[HSE06] Sc2RuCo (Fm-3m), (110) surface, thickness t = 6.6 Å: theoretical band gap = 0.00 eV